Computed values

| formula | space group | system | theory | electron effective mass [m_e] |
|---|---|---|---|---|
| rhombohedral Mg4Zn3O7 | R-3m, No. 166 | +1.5% uniaxial strain along [0001] | LDA | 0.28 |
| trigonal C5Si | P3m1, No. 156 | - | PBE+D3(BJ) | 0.43 |
| WMoS2Se2 | P-6m2 | - | PBE+D3(BJ) | 0.50 |
| rhombohedral NaPO3 | R3m, No. 160 | - | optB88-vdW | 0.57 |